DFT results

r2SCAN gives a freestanding 0.73 nm (100) film of cubic AlPt [P2_13] (6 atomic layers, mixed Al/Pt termination on both faces with the cut 0.92 Å above the next Al/Pt layer, ordered F adlayer of 4.2 atoms/nm² on the top face, 300 K, current along the less conductive in-plane <100> axis, projected onto atomic spheres) a share of the ballistic conductance (layer 6 from the top, Al/Pt) of 14.8 %.
r2SCAN gives a free-standing 1.75 nm thick (100) film of CoSi [P213] (32 atomic layers, both faces Co/Si-terminated and cut 0.87 Å above the next Co/Si layer, with 5.2 H atoms/nm² adsorbed in an ordered layer on the top face, 300 K, current along the more conductive in-plane <100> axis, by projection on atomic spheres) (remark: magnetic here, unlike the bulk, perhaps spuriously; functionals differ widely on its moments) a share of the ballistic conductance (layer 18 from the top, Si) of 0.2 %, a share of the ballistic conductance (layer 19 from the top, Si) of 0.2 %, a share of the ballistic conductance (layer 20 from the top, Co) of 3.1 %, a share of the ballistic conductance (layer 21 from the top, Co) of 4.7 %, a share of the ballistic conductance (layer 22 from the top, Si) of 0.3 % and a share of the ballistic conductance (layer 23 from the top, Si) of 0.3 %.